First-principles data

According to r2SCAN+rVV10 with HSE06 band edges, Cu₃Al(100)/B(112̄0), coincidence cell 3 (remark: this method failed a lab check: a barrier's change between two metals on one substrate) has a Schottky barrier to the conduction band of 1.97 eV and a Schottky barrier to the valence band of 0.0796 eV.

According to r2SCAN, Hf₂SiB (space group I4₁md, #109) has a misfit strain for the best symmetry-preserving match to diamond(001) of 0.7 %, a minimal coincident interface area with diamond(001) within 2% mismatch of 13 Å², a lattice mismatch strain with (001) diamond for the best simple match that retains symmetry of 0.7 % and an in-plane strain ε at the optimal simple epitaxial match with diamond(001) of 0.7 %.

At the r2SCAN level, V₂ReCo (space group Fm3̄m, #225) shows a highest magnetic moment on any atom of 1.55 μ_B, a net magnetization of 0.42 T, a magnitude of the spin polarisation P at the Fermi energy of 34 % and an energy of the lowest non-ferromagnetic order relative to the ferromagnetic state of 7 meV per magnetic atom.

According to r2SCAN with HSE06 band edges, GaP(110) covered by Ir (remark: this method failed a lab check: a barrier's change between two contacts on one III–V crystal; this method failed a lab check: a barrier's change between two nitrides or other such compounds on Si or Ge) has a Schottky barrier to the conduction band of 1.24 eV and a Schottky barrier to the valence band of 0.997 eV.

At the r2SCAN level, Co₃Si₆H (space group R3̄m, #166) shows a density of 4.46 g/cm³, a crystal binding energy relative to isolated atoms of 4.70 eV per atom and a DOS(E_F) of 0.244 per eV per atom.

At the HSE06 + SOC level, the Si₁₋ₓGeₓ (x = 0.90625)/GaP₁₋ₓSbₓ (x = 0.3125) heterojunction on a (110) GaAs substrate (remark: this method failed a lab check: barrier for electrons) shows a ΔE_c (GaP₀.₆₈₇₅Sb₀.₃₁₂₅ relative to Si₀.₀₉₃₇₅Ge₀.₉₀₆₂₅) of 0.363 eV.

At the r2SCAN+rVV10 level, As₂Te₃(201) covered by PbSe(110) shows an ideal work of separation of 0.371 J m⁻², a shortest nearest-neighbour distance across the interface of 3.24 Å and a potential step due to the interface dipole of 0.118 eV.

At the r2SCAN+rVV10 level, ZnSe(110) covered by Li₂S(110) shows an ideal work of separation of 1.11 J m⁻², a shortest nearest-neighbour distance across the interface of 2.38 Å and a potential step due to the interface dipole of -1.29 eV.